[PBEsol on HSE06 geometries] ordered Hf0.5Zr0.5O2 (Pc), oxygen–oxygen complex (O_i–O_i), polar orthorhombic phase, Hf and Zr in alternate (001) planes, charge -1, spin 1/2, about C1 symmetry, nucleus: Zr with 9 O at 2.04 to 2.82 Å, 2.1 Å from the atom with the most spin (remark: this charge is never the stable one; the isotropic part is numerically unsure by about 3 MHz; the isotropic part lacks core polarization): a_iso(⁹¹Zr) = 11.5 MHz
[LDA] GaN (wurtzite), Mg content 16.7% and Si content 16.7% of cation sites, (0001) film at +2% biaxial strain, one quasi-random Ga32Mg8Si8N48 cell (remark: not checked against measurements): static dielectric constant perpendicular to c at fixed strain = 10.44, clamped static relative permittivity along the c axis = 11.00